At the r²SCAN+U level, a random alloy of Ni0.25Mg1.75V2O7 in P21/c shows a ΔH_f of -2.60 eV per atom.

According to r²SCAN+rVV10, RbSbS2 in P-1 has a distance to the convex hull of 0.0 meV per atom, a cohesive energy per atom of 3.32 eV per atom, a theoretical density of 3.85 g/cm3 and a formation energy E_f calculated with spin–orbit coupling (SOC) of -0.868 eV per atom.